{"formula": "Fe3NiSb3As5", "sg": "Pm", "xc": "r2SCAN", "net magnetization [μB/atom]": 0.18}
{"formula": "TiCo2Mn", "sg": "Fm-3m", "case": "(110) surface, 4.0 Å film", "xc": "r2SCAN", "remark": "doubtful", "net magnetization [μB/atom]": 1.08}
{"formula": "Ir₂P", "case": "slab model of the (111) surface, thickness of about 10 Å, with substitution of the outermost Ir by Co", "xc": "PBE", "net magnetization [μB/atom]": 0.26}
{"formula": "Heusler MnNi2Sn", "sg": "Fm-3m", "case": "(110) surface, 6.3 Å film", "xc": "r2SCAN", "net magnetization [μB/atom]": 1.19}